We ran LDA on VMoS3Se [P3m1] (on the lattice of TaMoS3Se) and found that its electronic density of states near the Fermi level (within about 0.2 eV) is 0.339 states/eV per atom, its near-EF spin polarization is -34.58 % and its maximum spin magnetic moment on a single atom is 0.743 μB.

When RhPt [R-3m] (+1.6% biaxial strain in the (0001) plane, other dimensions held) is calculated with r2SCAN, the electronic density of states near the Fermi level (within about 0.2 eV) is 1.692 states/eV per atom, the mean Fermi speed is 4.246 10⁵ m/s, the strain-induced change in total energy is 13.79 meV per atom and the average of the two in-plane principal stresses (tension taken as positive) is 9.044 GPa.

We ran r²SCAN+rVV10 on HfSiTe [P4/nmm] and found that its electronic density of states near the Fermi level (within about 0.2 eV) is 0.215 states/eV per atom.

When V2SeTe3 [P3m1] (on the lattice of Mo2SeTe3) is calculated with LDA, the electronic density of states near the Fermi level (within about 0.2 eV) is 0.553 states/eV per atom, the near-EF spin polarization is -24.76 % and the maximum spin magnetic moment on a single atom is 0.872 μB.

When TaSe2 [P63/mmc] (+0.75% biaxial strain in the (0001) plane) is calculated with PBE+D3(BJ), the electronic density of states near the Fermi level (within about 0.2 eV) is 0.817 states/eV per atom.

We ran r2SCAN on SnSiGe2 [R3m] and found that its electronic density of states near the Fermi level (within about 0.2 eV) is 0.020 states/eV per atom.

When FePtPdNi [Pmmm] (+2% uniaxial strain along [001]) is calculated with PW91, the electronic density of states near the Fermi level (within about 0.2 eV) is 0.849 states/eV per atom, the mean Fermi speed is 3.025 10⁵ m/s, the near-EF spin polarization is -58.81 % and the maximum spin magnetic moment on a single atom is 3.227 μB.

We ran PBE on AuCu3-type MgPd3 and found that its electronic density of states near the Fermi level (within about 0.2 eV) is 1.003 states/eV per atom, its Hill-averaged shear modulus GH is 39.48 GPa, its VRH Young's modulus is 107.6 GPa, its elastic stiffness constant C11 is 156.6 GPa, its elastic stiffness constant C12 is 117.0 GPa and its elastic stiffness constant C44 is 62.51 GPa.